First-principles data

With r2SCAN+U, we obtain for Ca2UF8 in I4/mmm a heat of formation of -4.10 eV per atom.

With HSE, we obtain for thortveitite-type Ca2As2O7 in C2/m a cell volume per atom of 14.5 Å³ per atom.

With r2SCAN+rVV10, we obtain for Rh3Pd2 in R-3m a B0 of 249 GPa.

With r²SCAN, we obtain for AlMoO3 in P2_1/m a maximum atomic magnetic moment μ_max of 0.85 μB and a magnetization of 0.00 T.

Calculations on δ-SrSiO3 with r²SCAN yield a heat of formation of -3.23 eV per atom. Experiment gives SrSiO3 (C2/c) a formation enthalpy of -390.4 kcal/mol (298 K).

Calculations on ZrNb3N4 in Pm-3m with r²SCAN yield an average interband ε2 from 800 to 2500 nm of 18.0, an average C_abs/V of a small sphere in water (λ = 700–1350 nm) of 0.74 μm² per μm³ and an average C_abs/V of a small sphere in water (λ = 400–700 nm) of 30.5 μm² per μm³.

With rev-vdW-DF2, we obtain for HfBi in Cmcm a cell volume per atom of 24.4 Å³ per atom.

Calculations on Zr3Rh3In in Cmcm with r²SCAN yield a net spin moment of 0.00 Bohr magnetons per atom.

Calculations on Nb2AsO6F in Imma with G0W0 with spin-orbit coupling yield a calculated band-gap energy of 2.89 eV.

With r2SCAN, for the best-conducting or the mean polarisation, we obtain for Zr2GeAs3 in P-4m2 (remark: above a zero of ε1 at 1.52 eV that is too damped to count) an energy of the lowest-lying plasmon mode for the most conducting or the mean polarization of 18.52 eV.

With Boltzmann equation in r2SCAN, we obtain for ordered Hg0.5Cd0.5O in C2/m a fraction of the phonon thermal conductivity carried by interband tunneling at 300 K (r2SCAN BTE) of 1.28 %, a κL,max/κL,min (r2SCAN, 300 K) of 2.19, a lattice thermal conductivity along the least conductive direction at 300 K (r2SCAN) of 7.57 W/mK, a mean fractional phonon linewidth ⟨Γ/ω⟩ at T = 300 K from r²SCAN of 2.9 % and a direction-averaged lattice contribution to the thermal conductivity at 300 K from Boltzmann transport theory at the r2SCAN level of 10.94 W/mK.

With PBEsol, for the best-conducting or the mean polarisation, we obtain for Cr2AlC MAX phase in P63/mmc (wavelength: 633, thickness: 10) (remark: above a zero of ε1 at 1.64 eV that is too damped to count) an energy of the lowest-lying plasmon mode for the most conducting or the mean polarization of 14.65 eV.

With r²SCAN, we obtain for CuIn3Se5 in C222_1 a heat of formation of -0.63 eV per atom.

Calculations on Nb2PS10 in P2_12_12 with DD-r2SCANH with spin-orbit coupling yield a calculated band-gap energy of 2.94 eV.

With the bands' velocities (r2SCAN, with PBEsol's spin-orbit correction), we obtain for ordered Hf0.5Ti0.5C in R-3m a plasma frequency (r2SCAN, with any SOC correction) of 3.62 eV.

Calculations on zinc-blende CdSe in F-43m with r²SCAN yield an e-ph coupling parameter for 0.1 doped holes per atom using the r²SCAN functional of 0.20, an ω_log (r2SCAN, 0.1 holes/atom) of 6.3 meV, a Tc (anisotropic, r2SCAN, 0.1 holes/atom) of 0.0 K and a superconducting Tc at 0.1 holes/atom (r2SCAN) of 0.0 K.

With r2SCAN, at 300 K with vibrations, we obtain for RaSr2MgSi2O8 in P-3m1 a mean atomic volume at T = 300 K (r²SCAN, lattice vibrations included) of 13.57 Å³ per atom.

Calculations on CoGe2 in Cmce with r²SCAN yield a net spin moment of 0.00 Bohr magnetons per atom.

With r²SCAN, we obtain for Y2PdGe in P2_1/m a modulus of elasticity in shear of 44 GPa and a Young's modulus of elasticity of 113 GPa.

With r2SCAN+rVV10, from the Fermi surface, we obtain for AgTe3 in Im-3m an average plasma frequency ωp of 6.74 eV.

Calculations on FePt5 in Cmmm with phonons alone in PBEsol, with the spins held in order, at 300 K yield a phonon-limited electron mean free path at 300 K of 9.7 nm and a resistivity due to electron-phonon scattering at 300 K of 13.77 uOhm cm.

With an optimally tuned hybrid with spin-orbit coupling, we obtain for LaSnSbO6 in P312 a calculated band-gap energy of 5.90 eV.

Calculations on KAlTe2 in I4/mcm with HSE06, on the structure from r2SCAN+rVV10, of the electrons alone, at long wavelengths yield a birefringence at the HSE06 level of 0.281 and a refractive index from the HSE06 hybrid functional of 2.388.

Calculations on Li3MgAu2(01-12) in P-3m1 with r²SCAN yield a surface energy of 0.75 J/m².